Computed values

crystal; case; theory; remark; Arrhenius activation energy of molecular desorption at 250 °C [eV]; 150 °C rate constant for desorption as the intact molecule, as log10(k/s⁻¹); 250 °C rate constant for desorption as the intact molecule, as log10(k/s⁻¹); 350 °C rate constant for desorption as the intact molecule, as log10(k/s⁻¹)
pristine Cu(111); "RuO4 adsorbed on a full inhibitor layer of iodoethane (bound by EtI → C2H5* + I*; 2.7 per nm²), less one molecule per cell,, 1.48 nm² cell"; transition-state theory on rev-vdW-DF2//r2SCAN+rVV10; "not checked against measurements; with estimated vibrations"; 2.73; -15.5; -9.3; -5.1